Crystal  Case  Theory  Remark  Result
bare Ru(0001) slab  reaction Si(NCO)4 → Si(NCO)3* + NCO*, lateral cell area: 1.01 nm²  optB88-vdW//r2SCAN+rVV10  r2SCAN+rVV10 missed its lab check on barriers; a lower path may exist  reaction barrier from the adsorbed state 1.05 eV; transition-state energy referenced to the reactants at infinite separation -1.23 eV
amorphous HfO2 with 6.7 OH per 100 Å² of surface  H2O adsorbed on a full inhibitor layer of isopropanol (bound by iPrOH + OH* → C3H7O* + H2O; 5.0 per nm²), lateral cell area: 1.19 nm²  transition-state theory on r2SCAN+rVV10  this method missed its lab check on layers' densities and losses; one patch of a glass that a learned potential made  Arrhenius activation energy of molecular desorption at 250 °C 0.71 eV; log10 of the frequency factor for molecular desorption in s⁻¹ at 250 °C 16.6; log10 of the rate constant for non-dissociative desorption in s⁻¹ at 150 °C 8.1; log10 of the rate constant for non-dissociative desorption in s⁻¹ at 250 °C 9.8; log10 of the rate constant for non-dissociative desorption in s⁻¹ at 350 °C 10.9; log10 of the rate constant for non-dissociative desorption in s⁻¹ at 450 °C 11.6
amorphous SiO2 with 4.1 OH per nm²  MoCl5 adsorbed on a full inhibitor layer of phenol (bound by phenol + OH* → C6H5O* + H2O; 4.1 per nm²), less one molecule per cell,, 1.45 nm² cell  transition-state theory on r2SCAN+rVV10  not checked against measurements; one patch of a glass that a learned potential made; the slab has a lower form; with estimated vibrations  Arrhenius activation energy of molecular desorption at 400 °C 0.59 eV; log10 of the frequency factor for molecular desorption in s⁻¹ at 400 °C 16.5; log10 of the rate constant for non-dissociative desorption in s⁻¹ at 250 °C 10.9; log10 of the rate constant for non-dissociative desorption in s⁻¹ at 400 °C 12.2; log10 of the rate constant for non-dissociative desorption in s⁻¹ at 550 °C 12.9
clean TiN(100)  reaction ZrCl4 → ZrCl3* + Cl* at a full inhibitor layer of aniline (bound by aniline → C6H6N* + ½ H2; 4.5 per nm²), lateral cell area: 1.78 nm²  r2SCAN+rVV10  not checked against measurements; other bonds change too; the inhibitors move aside, over an unknown barrier  energy of the adsorbed products relative to the separated reactants -0.11 eV